* BaRu2Ga6 intermetallic in I4/mmm: r²SCAN compression modulus 83 GPa
* Zr2CI2 in P-3m1: r2SCAN+rVV10 heat of formation -1.1 eV/atom
* Ta9Au2 in I4/mmm, (110) surface: r²SCAN work function φ 4.7 eV
* Na3Al(HPO4)(PO4)(OH) in C2/m: r²SCAN magnetic moment 0.0 μ_B/atom
* scandium hafnium titanium nitride ScHf4Ti4N11 in C2/m, He interstitial defect: r²SCAN binding energy of a single interstitial He atom -0.78 eV, volume change on inserting one He atom 1.8 Å^3, ΔM_tot of the cell on adding one He atom 0.00 μB
* Ga4Al5Sb9 in C2: HSE06 with spin-orbit coupling calculated VBM–CBM gap 1.2 eV
* Pd2ZnAl intermetallic in Fm-3m, H interstitial defect: r²SCAN ΔM_tot of the cell on adding one H atom 0.00 μB
* yttrium scandium carbide YScC in F-43m: r²SCAN magnetic moment 0.2 μ_B/atom